DFT results

According to r2SCAN+SOC, Pt₈Sc in I4/mmm, No. 139 has a formation energy of -0.49 eV atom⁻¹. According to DFT-LDA, Cd₂BeO₃ in Imm2, No. 44 (remark: doubtful: it includes the strain energy of another functional's geometry) has a formation energy of -1.73 eV atom⁻¹.